Task: estimate the PBEsol result for rhombohedral Pt$_6$S$_7$O (R32, rhombohedral) (remark: doubtful: the cell and its end members may not have kept one structure).
Answer: mixing energy relative to Pt$_3$O$_4$ and Pt$_3$S$_4$ in the Pm$\bar{3}$n structure 35.70 meV/atom

Task: estimate the SevenNet-l3i5 (machine-learned potential) result for cubic Pt$_3$S$_2$O$_2$ (P4$_2$32, cubic) (remark: doubtful: the cell and its end members may not have kept one structure).
Answer: mixing energy relative to Pt$_3$O$_4$ and Pt$_3$S$_4$ in the Pm$\bar{3}$n structure 262.9 meV/atom